Calculated properties

| Crystal | System | Functional | Remark | Result |
|---|---|---|---|---|
| (111) facet of MgO, hydroxylated to 13.1 bridging OH per nm² | - | r²SCAN ΔSCF on r²SCAN+rVV10 geometries | its calibration, in a metal, may not carry over | core-level Mg 2p3/2 binding energy (interior line, about 3 Å deep, from the vacuum level, calibrated to one measured line) 51.51 eV |
| Si(100)-(2×1), with one OH and one H on each dimer, and every OH on the same side of the row | Mg atom (bonded to 10 C, and to O of the surface) of intact adsorbed MgCp2, coverage 0.85 per nm² | r²SCAN ΔSCF on r²SCAN+rVV10 geometries | its lab check passed, but had no case like this; its calibration, in a metal, may not carry over | core-level Mg 2p3/2 binding energy (from the vacuum level of the adsorbate-free surface, calibrated to one measured line) 55.40 eV |
| a-SiO₂ with OH coverage of 4.1 nm⁻² | Mg atom (bonded to 4 O of the surface) of the adsorbed product of the step O-H* + O-Mg(C5H5)* → (O)2Mg* + CpH (earlier: MgCp2 binds at O-H and loses Cp as CpH), coverage 0.69 per nm² | PBEsol ΔSCF on r²SCAN+rVV10 geometries | its lab check passed, but had no case like this; one small patch, and a learned potential made the glass; the surface is metastable, as it has a lower form; its calibration, in a metal, may not carry over; the product may have lower forms | core-level Mg 2p3/2 binding energy (from the vacuum level of the adsorbate-free surface, calibrated to one measured line) 57.69 eV |